| compound | space group | method | remark | formation energy referenced to the Pm phases of InGa₃P₃Sb and InAl₃P₃Sb [meV atom⁻¹] |
|---|---|---|---|---|
| monoclinic InAl₂GaP₃Sb | #6 | BLYP | doubtful: it includes the strain energy of another functional's geometry | 0.642 |